DFT results

Hg1 Sr1 [Pm3̄m], structure optimized with r2SCAN; HSE06 + Boltzmann transport with a constant relaxation time (remark: the same calculation in r2SCAN missed its lab check on Hall coefficients for a constant mean free path); 295 K ordinary Hall coeff. (low field, − for electrons, + for holes): 0.251 ×10⁻¹⁰ m³/C
free-standing (001) slab of monoclinic (P21/c) HfO₂ with 6 cation layers, 2×1 cell, bare, doped with 1 Al for Hf and 1 interstitial H per 53 Å² cell, dopants in the outermost cation layer; r2SCAN on r2SCAN+rVV10 geometries (remark: the same calculation in r2SCAN+rVV10 missed its lab check); energy change on moving Al from the slab center to the given site (negative if downhill): -2.252 eV per Al
gas-phase reaction Co(tfac)3 → Co(tfac)2 + tfac, tfac: trifluoroacetylacetonato; PBE0-D3(BJ) (remark: not checked against measurements; the functionals disagree widely); DH_298 (bond dissociation enthalpy): 162.1 kJ/mol; reaction entropy at a temperature of 298 K and a pressure of 1 bar: 260 J/(mol K)
decomposition of adsorbed CH₂C to adsorbed CH₂ and adsorbed atomic carbon on the Ni(111) surface; r2SCAN+rVV10//rev-vdW-DF2 (remark: not checked against measurements); reaction energy at infinite separation of the adsorbed species: 0.84 eV
the antiphase boundary on (3 1 0) with displacement vector 1/2[1 -1 1] in CsCl-type ScAl; r2SCAN (remark: without spin, though a magnetic state lies lower); interfacial excess volume per unit area: 0.34 Å; shortest Al-Al contact: 2.75 Å; minimum Al-Sc distance: 2.86 Å; shortest Sc-Sc contact: 3.16 Å
aminated monoclinic HfO₂(001) (bridging NH₂: 3.8 nm⁻², bridging OH: 3.8 nm⁻²), surface Hf atom (bonded to 6 O, and to O of the adsorbate; 1.6 Å below the adsorbate-free surface's top heavy atom) beside reacted acetylacetone (enol) (split into C5H7O2 (on Hf) and H (on N)), adsorbate coverage of 0.95 per nm²; HSE06 ΔSCF on r2SCAN+rVV10 geometries (remark: its lab check passed, but had no case like this; the surface is metastable, as it has a lower form; its calibration, in a metal, may not carry over; other products may be lower; less sure for a transition metal in a compound); BE(Hf 4f7/2) relative to E_vac of the surface prior to adsorption (single-line experimental calibration): 20.86 eV
gaseous TaO2Cl, name: chlorodioxotantalum; r2SCAN-D4//ωB97X-D3(BJ) (remark: not checked against measurements); vertical ionization energy: 10.51 eV; adiabatic ionization potential: 10.25 eV; vertical EA: 2.64 eV; adiabatic EA: 2.76 eV; first VDE of the corresponding monoanion: 3.01 eV
monoclinic (P21/c) HfO2 with Si on 6.25% of the cation sites and Ce on 6.25% of the cation sites, stress-free, one quasi-random Hf28Si2Ce2O64 cell; r2SCAN+rVV10; mean BEC of Si: 3.92 e; mean BEC of Hf: 5.12 e; mean BEC of Ce: 5.44 e; mean BEC of O: -2.53 e
perovskite SrTiO₃ with 4 Sr replaced by Ca in a supercell of 8 formula units, one quasi-random cell, (001) film at 0% biaxial strain, space group Pm; LDA (remark: not checked against measurements; the perovskite cell's tilts and polarity may come from its cation order; for one orientation of the dopants); strain energy E_strain relative to the zero-stress cell: 2.7 meV per formula unit
the reaction CH2CHCH* → CHCHCH* + H* on Si-terminated C54-TiSi2(111); r2SCAN+rVV10//rev-vdW-DF2 (remark: the same calculation in rev-vdW-DF2 missed its lab check; the surface itself rearranges); activation energy from the adsorbed reactant: 0.82 eV
silicon dangling bond back-bonded to three oxygen atoms near the interface of SiO₂ with Si₀.₇₅Ge₀.₂₅(001) coherently strained to Si, 3.6 Å into the amorphous SiO2 from interface 2, total charge 0, reaction: Si-F + H2O → Si-OH + HF; RPBE (remark: one path at one site in one model; the products have a lower arrangement; not checked against measurements); product-state energy referenced to the isolated neutral passivated defect and gaseous H₂O: 1.09 eV
C₂H₂(ads) → 2 CH(ads) on Cu(111); RPBE//rev-vdW-DF2 (remark: not checked against measurements); reaction energy at infinite separation of the adsorbed species: 1.82 eV
organosilicate glass (SiCOH) with CH3/Si = 2/3 (Si₂₇C₁₈O₄₅H₅₄ model), reaction Si-O + HCl → Si-Cl + H-O of one molecule with one Si-O bond, scission of a representative 1.62 Å bond, with 4 O around the attacked silicon and 2 Si subtending 139° at the leaving oxygen; transition-state theory on r2SCAN+rVV10 (remark: not checked against measurements; the glass is a bond-switching model; rough, as the saddle's unstable mode wasn't resolved; no tunnelling or back reaction); log10 prefactor (s⁻¹, incl. ZPE term, 900 °C): 11.6
amorphous In-Ga-Zn-O (In:Ga:Zn = 3:1:1), O atom (bonded to 2 In and 2 Zn; 3.33 Å from the defect) at interstitial H (charge -1; as a hydroxyl; nearest metals In at 2.7 Å, In at 2.8 Å, In at 2.9 Å, In at 3.0 Å and Zn at 3.1 Å); r2SCAN (remark: not checked against measurements; a learned potential made the glass; metals trap two of the electrons, and in HSE06 such forms are almost never as stable as charge +1; includes a lasting rearrangement of the glass; without the cell's charged background, about 0.2 eV higher per unit of positive charge; with the core hole its sign may differ); initial-state ΔBE(O 1s) vs. the O mean in the defect-free film: 0.02 eV; O 1s BE shift (initial state only, same atom, defective minus pristine): 0.00 eV
the gas-phase dissociative ionization e⁻ + AlMe(iBu) → AlMe⁺ + iBu + 2 e⁻; ωB97M-V//ωB97X-D3(BJ) (remark: not checked against measurements); thermochemical threshold at 0 K: 9.32 eV
H₂(ads) + Cl(ads) → HCl(ads) + H(ads) on Al/Co-terminated CoAl(110); rev-vdW-DF2 (remark: this method missed its lab check; only an estimate, as no saddle converged); E_act vs. separately adsorbed reactants: 1.33 eV
CH₃CH₂CHC on Al/Rh-terminated RhAl(110); RPBE//rev-vdW-DF2 (remark: the same calculation in rev-vdW-DF2 missed its lab check); formation energy relative to CH₄(g) and H₂(g): 4.71 eV
clean (110) surface of tungsten, C atom (in C5MoO5; bonded to O and Mo; one of 3 alike) of reacted Mo(CO)6 (split into C5MoO5 (on W) and CO (on W)), adsorbate coverage of 0.88 per nm²; PBEsol ΔSCF on r2SCAN+rVV10 geometries (remark: not checked against measurements; other products may be lower); C 1s core-level shift (work function of the adsorbate-free surface added) with respect to C bound to O and Mo in gaseous molybdenum hexacarbonyl: -2.55 eV
YAl3N4 [Cm], interstitial O, an ordered alloy; r2SCAN with HSE06 band edges (remark: a lower state may be missing); 0–0 transition energy for hole capture starting from charge state -2: 2.12 eV; lattice relaxation energy for hole capture by the -2 charge state: 0.83 eV; average phonon energy for hole capture in charge state -2: 37 meV; lower-bound estimate of the Huang–Rhys parameter S for hole trapping in charge state -2: 22.7; classical hole capture barrier from the configuration coordinate diagram (initial charge -2): 0.50 eV; emission bandwidth at 300 K for hole capture by a center of charge -2: 0.53 eV
amorphous InGaZnO4 (cooled at 270 K/ps), In atom (bonded to 5 O and 1 H; to 6 O without the defect; 1.88 Å from the defect) at an O vacancy holding two H (charge 0; as two H on metals; the missing O was bonded to 1 In, 1 Ga and 2 Zn; nearest metals Ga at 1.8 Å, Zn at 2.0 Å, In at 2.2 Å, Zn at 2.3 Å and In at 3.6 Å); HSE06 on r2SCAN geometries (remark: such values missed their lab check, which had only other elements; a learned potential made the glass); nuclear quadrupole interaction constant C_Q(¹¹⁵In): -90 MHz
hafnium zirconate [Pc], H–O defect pair (Hᵢ–Oᵢ), polar orthorhombic phase, Hf and Zr in alternate (001) planes, charge 0, spin 1/2, about C1 symmetry, nucleus: Zr with 8 O at 2.08 to 2.25 Å, 2.23 Å from the atom with the most spin; HSE06 (remark: this charge is never the stable one; the isotropic part lacks core polarization); ⁹¹Zr anisotropic hyperfine coupling constant b (A∥ = a + 2b): 0.84 MHz
the gas-phase dissociative electron attachment e⁻ + ZnH(NEt2) → ZnH + NEt2⁻; B2GP-PLYP-D3(BJ)//ωB97X-D3(BJ) (remark: not checked against measurements); thermochemical threshold at 0 K: 2.44 eV
rutile tin(IV) oxide [P4₂/mnm], vacancy–H defect pair (V_Sn–Hᵢ), charge -3, C1 but nearly Cs symmetry, atom: the defect's H, with 1 O as neighbours; r2SCAN (remark: further local modes may be missing); single-atom spring constant k_max along the stiffest direction with all other atoms clamped: 42.7 eV/Å²; middle eigenvalue of the on-site force-constant matrix with all other atoms held fixed: 4.08 eV/Å²; on-site force constant along the softest direction (all other atoms fixed): 0.38 eV/Å²; harmonic zero-point energy difference (H minus D): 84 meV
SiHCH₃* dissociation to SiCH₃* + H* over the hexagonal MoSi₂(101̄1) surface with Si termination; harmonic transition-state theory on optB88-vdW//rev-vdW-DF2 (remark: the same calculation in rev-vdW-DF2 missed its lab check on barriers; no saddle was found on the path); decadic logarithm of the forward rate coefficient in s⁻¹ at 200 °C: 12.9; decadic logarithm of the forward rate coefficient in s⁻¹ at 300 °C: 13.1; decadic logarithm of the forward rate coefficient in s⁻¹ at 400 °C: 13.1; log10 of the backward rate constant in site⁻¹ s⁻¹ at 300 °C and unit coverages: 8.7
Rh2Si [Pnma], 0.2 at.% excess Rh; r2SCAN + dilute-defect thermodynamics (remark: this method missed its lab check on diffusion in compounds); effective activation energy for Rh vacancy-mediated diffusion along the a axis at 300 °C (formation + migration): 3.43 eV; effective activation energy for Si vacancy-mediated diffusion along the a axis at 300 °C (formation + migration): 3.11 eV; apparent a-axis diffusion activation energy at 300 °C, Si antisite–vacancy complex mechanism, formation plus migration: 7.10 eV; total effective diffusion barrier (formation + migration) for Rh_i along [100] at 300 °C: 4.23 eV; total effective diffusion barrier (formation + migration) for Si_i along [100] at 300 °C: 5.64 eV
zinc-blende GaAs [F-43m], Mg on Ga's site; HSE06 + a hydrogenic model with r2SCAN's band mass (remark: spin-orbit coupling matters here, and is left out; not checked against measurements); ε(0/-) − Ev: 0.03 eV; Ec − ε(0/-): 1.33 eV [experimental value: GaAs (zincblende, F-43m): defect level above the valence band 0.028 eV (for Mg, acceptor)]
an adlayer of CH2CHCHCH2 on Rh(211), 1.07 nm² cell; rev-vdW-DF2; average adsorption energy per adsorbate at a coverage of 0.9 nm⁻² (negative if bound): -2.88 eV; average adsorption energy per adsorbate at a coverage of 1.9 nm⁻² (negative if bound): -2.83 eV; average adsorption energy per adsorbate at a coverage of 2.8 nm⁻² (negative if bound): -2.47 eV; average adsorption energy per adsorbate at a coverage of 3.7 nm⁻² (negative if bound): -2.21 eV
a-In-Zn-O (cation ratio In:Zn = 1:1), O atom (bonded to 3 In and 1 Zn; 3.19 Å from the defect) at an O vacancy holding two H (charge 0; as two H on metals; the missing O was bonded to 2 In and 1 Zn; nearest metals Zn at 1.9 Å, In at 2.0 Å, In at 2.1 Å, In at 3.1 Å and In at 3.4 Å); HSE06 on r2SCAN geometries (remark: such values missed their lab check; a learned potential made the glass; includes a lasting rearrangement of the glass); oxygen-17 quadrupolar coupling C_Q: 2.42 MHz
VSi2 [P6222], 0.2 at.% excess V; PBEsol + dilute-defect thermodynamics (remark: the same calculation in r2SCAN missed its lab check on diffusion in compounds); effective activation energy for Si-vacancy-mediated diffusion in the basal plane at 300 °C (formation + migration): 2.10 eV; basal-plane apparent activation energy for diffusion by the Si interstitial mechanism at 300 °C, formation plus migration: 6.13 eV
pseudomorphic Ir/V(100); r2SCAN+rVV10 (remark: this method missed its lab check on wetting; the slab's magnetism may be an artefact); energy per atom to add ML 1, referenced to strain-free bulk metal (negative if wetting): -1.12 eV; formation energy per atom of monolayer 2 relative to the unstrained bulk metal: 1.27 eV; formation energy per atom of monolayer 3 relative to the unstrained bulk metal: 0.12 eV; energy per unit area to cover the bare substrate with one monolayer taken from the bulk metal: -2.03 J/m2; binding energy per atom of the first monolayer relative to free atoms (positive = bound): 8.70 eV; energy per atom to bury the first monolayer beneath the top substrate layer: -0.22 eV
wet chemical oxidation of the Si-Si bond of Si(SiH₃)₂(OH)-SiH₃ (Si cluster model) with aqueous Br₂, single-step oxidation in 1 M etchant, 3 extra water molecules treated explicitly; PBE0-D3(BJ)/SMD//B3LYP-D4 (remark: this method missed its lab check; the change with temperature is unreliable); lg(k/s⁻¹) per bond from Eyring theory at 80 °C and c(etchant) = 1 mol/L: 3.5
amorphous SiO₂ functionalized with Si-CH₃ at 4.1 groups per nm², etch step (*O)3Si(CH3) + HF(g) + NH3(g) → (*O)2SiF(CH3) + *OH + NH3(g) (HF breaking the Si-O back bond, with NH3 as the proton's relay), Si center with bond distances of 1.61, 1.64 and 1.66 Å to O and 1.84 Å to C before reaction, 1.66 Å bond cleaved, 1.45 nm² simulation cell; r2SCAN+rVV10 (remark: may include the release of crowding strain; one patch of a glass that a learned potential made; one site of one small amorphous model); ΔZPE of reaction (isolated reactants to isolated products): 0.06 eV